## As1 Ca2 Pt4 Si3 (space group P-4m2, tetragonal)
r2SCAN results
occupation n_4p per As atom: 3.7
EF-referenced center of mass of the occupied As 4p partial DOS: -4.70 eV

## KTlRhF6 (space group P312)
r2SCAN results
mn* parallel to the (001) plane: 11 m_e
electron effective mass along [001]: 19 m_e

## Fe4 Ga11 Mn9 (space group Cmmm, orthorhombic)
r2SCAN results
net magnetization: 0.2 Bohr magnetons per atom

## V8Mo3 (space group C2/m)
r2SCAN results
C_abs/V of a small sphere in water (400–700 nm): 10 μm²/μm³
C_abs/V of a small sphere in water (700–1350 nm): 4.2 μm²/μm³